Simulation summary

formula  system  functional  remark  result
a-Ga-Zn-O (cation ratio Ga:Zn = 5:1)  O atom (bonded to 3 Ga; 2.90 Å from the defect) at an O vacancy holding one H (charge +1; as H on metal; the missing O was bonded to 2 Ga and 1 Zn; nearest metals Ga at 1.8 Å, Ga at 2.2 Å, Zn at 2.4 Å, Ga at 2.9 Å and Ga at 3.1 Å)  LAK on r2SCAN geometries  such values missed their lab check; a learned potential made the glass  ¹⁷O quadrupolar coupling constant C_Q 5.74 MHz
a-Ga-Zn-O (cation ratio Ga:Zn = 1:1)  O atom (bonded to 1 Ga and 2 Zn; 3.50 Å from the defect) at an O vacancy (charge +2; the missing O was bonded to 1 Ga and 3 Zn; nearest metals Ga at 2.1 Å, Zn at 2.2 Å, Zn at 2.3 Å, Zn at 2.4 Å and Zn at 3.7 Å)  LAK on r2SCAN geometries  such values missed their lab check; a learned potential made the glass  ¹⁷O quadrupolar coupling constant C_Q 5.02 MHz
amorphous mixed oxide of indium, gallium and zinc in the atomic proportions 3:2:1  O atom (bonded to 2 In, 1 Ga and 1 Zn; 3.77 Å from the defect) at an O vacancy with one H 2.9 Å away (charge -1; as H on metal; the missing O was bonded to 1 In, 1 Ga and 2 Zn; the metals nearest to the vacant site are Ga at 1.7 Å, In at 1.9 Å, Zn at 2.2 Å, Zn at 2.3 Å and In at 3.6 Å)  LAK on r2SCAN geometries  such values missed their lab check; a learned potential made the glass; it may ionize in a larger cell; metals trap two of the electrons, and in HSE06 such forms are almost never as stable as charge +1  ¹⁷O quadrupolar coupling constant C_Q -2.75 MHz
a-In-Ga-O (cation ratio In:Ga = 1:2)  O atom (bonded to 2 Ga; 3.30 Å from the defect) at an O vacancy holding one H (charge +1; as H on metal; the missing O was bonded to 3 Ga; nearest metals Ga at 1.9 Å, Ga at 2.3 Å, Ga at 2.7 Å, Ga at 2.9 Å and Ga at 2.9 Å)  LAK on r2SCAN geometries  such values missed their lab check; a learned potential made the glass  ¹⁷O quadrupolar coupling constant C_Q -6.39 MHz
amorphous In-Ga oxide (In:Ga = 2:1)  O atom (bonded to 3 In and 2 Ga; 3.36 Å from the defect) at an O vacancy (charge 0; the missing O was bonded to 2 In and 2 Ga; nearest metals Ga at 1.6 Å, Ga at 1.7 Å, In at 2.6 Å, In at 2.8 Å and Ga at 3.4 Å)  DFT (r2SCAN)  such values missed their lab check; a learned potential made the glass; includes a lasting rearrangement of the glass  ¹⁷O quadrupolar coupling constant C_Q 2.19 MHz; EFG asymmetry parameter η 0.55
a-In-Zn-O (cation ratio In:Zn = 1:5)  O atom (bonded to 4 Zn; 3.63 Å from the defect) at interstitial H (charge +1; as a hydroxyl; nearest metals Zn at 2.3 Å, Zn at 2.4 Å, Zn at 2.5 Å, Zn at 2.6 Å and Zn at 3.1 Å)  LAK on r2SCAN geometries  such values missed their lab check; a learned potential made the glass  ¹⁷O quadrupolar coupling constant C_Q -1.96 MHz
a-Ga-Zn-O (cation ratio Ga:Zn = 2:1)  O atom (bonded to 3 Ga; to 3 Ga and 1 Zn without the defect; 2.78 Å from the defect) at an O vacancy holding two H (charge +2; as one H on metal and a hydroxyl; the missing O was bonded to 2 Ga and 1 Zn; nearest metals Zn at 1.7 Å, Ga at 1.8 Å, Ga at 3.1 Å, Ga at 3.3 Å and Ga at 3.3 Å)  DFT (r2SCAN)  such values missed their lab check; a learned potential made the glass; includes a lasting rearrangement of the glass  ¹⁷O quadrupolar coupling constant C_Q 5.35 MHz; EFG asymmetry parameter η 0.22
a-In-Ga-O (cation ratio In:Ga = 3:1)  O atom (bonded to 2 In and 1 Ga; 3.16 Å from the defect) at interstitial H (charge -1; as H on metal; nearest metals In at 1.8 Å, In at 2.1 Å, In at 2.3 Å, In at 2.8 Å and In at 3.5 Å)  DFT (r2SCAN)  such values missed their lab check; a learned potential made the glass; usually not the lowest form at this charge  ¹⁷O quadrupolar coupling constant C_Q 5.76 MHz; EFG asymmetry parameter η 0.61
non-crystalline In₂O₃  O atom (bonded to 4 In; 3.39 Å from the defect) at an O vacancy with one H 2.6 Å away (charge -1; as H on metal; the missing O was bonded to 4 In; the metals nearest to the vacant site are In at 1.8 Å, In at 2.1 Å, In at 2.3 Å, In at 3.0 Å and In at 3.9 Å)  HSE06 on r2SCAN geometries  such values missed their lab check; a learned potential made the glass; it may ionize in a larger cell; metals trap two of the electrons, and in HSE06 such forms are almost never as stable as charge +1  ¹⁷O quadrupolar coupling constant C_Q 2.78 MHz
a-In-Ga-O (cation ratio In:Ga = 1:5)  O atom (bonded to 4 Ga; 2.95 Å from the defect) at interstitial H (charge -1; as H on metal; nearest metals Ga at 1.6 Å, Ga at 1.7 Å, Ga at 2.7 Å, Ga at 3.1 Å and Ga at 3.1 Å)  LAK on r2SCAN geometries  such values missed their lab check; a learned potential made the glass; usually not the lowest form at this charge  ¹⁷O quadrupolar coupling constant C_Q -2.33 MHz
amorphous In-Ga-Zn oxide (In:Ga:Zn = 1:1:2)  O atom (bonded to 2 In and 2 Zn at 1.97 to 2.29 Å), defect-free, quenched sample 8  LAK on r2SCAN geometries  such values missed their lab check; a learned potential made the glass; the sign means little, as η is near 1  ¹⁷O quadrupolar coupling constant C_Q 1.42 MHz
amorphous mixed oxide of indium, gallium and zinc in the atomic proportions 1:4:1  O atom (bonded to 3 Ga and 1 Zn; 2.72 Å from the defect) at interstitial H (charge -1; as a hydroxyl; nearest metals Ga at 2.4 Å, Ga at 2.5 Å, In at 2.5 Å, Ga at 3.3 Å and Ga at 3.5 Å)  HSE06 on r2SCAN geometries  such values missed their lab check; a learned potential made the glass; the structure isn't a minimum in HSE06; metals trap two of the electrons, and in HSE06 such forms are almost never as stable as charge +1; includes a lasting rearrangement of the glass  ¹⁷O quadrupolar coupling constant C_Q -1.79 MHz
a-In-Zn-O (cation ratio In:Zn = 2:1)  O atom (bonded to 2 In and 2 Zn; 3.15 Å from the defect) at an O vacancy (charge 0; the missing O was bonded to 3 In; nearest metals In at 1.3 Å, In at 1.7 Å, In at 3.4 Å, Zn at 3.5 Å and In at 3.5 Å)  LAK on r2SCAN geometries  such values missed their lab check; a learned potential made the glass; the structure isn't a minimum in HSE06; it may ionize in a larger cell; includes a lasting rearrangement of the glass  ¹⁷O quadrupolar coupling constant C_Q 2.16 MHz
amorphous mixed oxide of indium, gallium and zinc in the atomic proportions 2:3:1  O atom (bonded to 2 Ga and 1 Zn; 3.40 Å from the defect) at an O vacancy (charge 0; the missing O was bonded to 3 In and 1 Ga; nearest metals In at 1.7 Å, In at 2.3 Å, Ga at 2.5 Å, Ga at 2.8 Å and In at 2.8 Å)  HSE06 on r2SCAN geometries  such values missed their lab check; a learned potential made the glass  ¹⁷O quadrupolar coupling constant C_Q 5.63 MHz
a-Ga-Zn-O (cation ratio Ga:Zn = 1:5)  O atom (bonded to 1 Ga and 2 Zn; 3.60 Å from the defect) at interstitial H (charge -1; as H on metal; nearest metals Zn at 1.7 Å, Zn at 1.7 Å, Zn at 2.2 Å, Zn at 2.8 Å and Zn at 3.4 Å)  HSE06 on r2SCAN geometries  such values missed their lab check; a learned potential made the glass; usually not the lowest form at this charge  ¹⁷O quadrupolar coupling constant C_Q -4.84 MHz
a-In-Ga-O (cation ratio In:Ga = 1:1)  O atom (bonded to 1 In and 2 Ga; 3.75 Å from the defect) at an O vacancy (charge +2; the missing O was bonded to 3 In; nearest metals In at 2.7 Å, In at 2.7 Å, Ga at 2.8 Å, In at 2.9 Å and In at 3.2 Å)  DFT (r2SCAN)  such values missed their lab check; a learned potential made the glass  ¹⁷O quadrupolar coupling constant C_Q 6.07 MHz; EFG asymmetry parameter η 0.12
amorphous In-Ga-Zn oxide (In:Ga:Zn = 2:1:2)  O atom (bonded to 1 In, 1 Ga and 2 Zn; 3.61 Å from the defect) at an O vacancy (charge 0; the missing O was bonded to 2 In and 1 Ga; nearest metals In at 1.5 Å, In at 2.0 Å, Ga at 2.1 Å, Ga at 3.2 Å and Zn at 3.4 Å)  HSE06 on r2SCAN geometries  such values missed their lab check; a learned potential made the glass; the sign means little, as η is near 1  ¹⁷O quadrupolar coupling constant C_Q -2.14 MHz
amorphous mixed oxide of indium, gallium and zinc in the atomic proportions 1:3:2  O atom (neighbours Ga at 1.81 Å (which has 4 O), Ga at 1.82 Å (4 O); 3.42 Å from the defect) at an O vacancy with one H 2.1 Å away (charge -1; as H on metal; the missing O was bonded to 1 In, 1 Ga and 1 Zn; the metals nearest to the vacant site are Zn at 1.5 Å, Ga at 1.6 Å, In at 2.4 Å, Ga at 3.1 Å and Zn at 3.3 Å)  HSE06 on r2SCAN geometries  such values missed their lab check; a learned potential made the glass; the structure isn't a minimum in HSE06; metals trap two of the electrons, and in HSE06 such forms are almost never as stable as charge +1  ¹⁷O quadrupolar coupling constant C_Q 5.02 MHz; EFG asymmetry parameter η 0.82
amorphous In-Zn oxide (In:Zn = 1:3)  O atom (bonded to 1 In and 3 Zn; 3.80 Å from the defect) at an O vacancy (charge 0; the missing O was bonded to 2 In and 1 Zn; nearest metals In at 2.0 Å, In at 2.1 Å, Zn at 2.6 Å, Zn at 2.8 Å and Zn at 3.4 Å)  LAK on r2SCAN geometries  such values missed their lab check; a learned potential made the glass; it may ionize in a larger cell  ¹⁷O quadrupolar coupling constant C_Q 2.84 MHz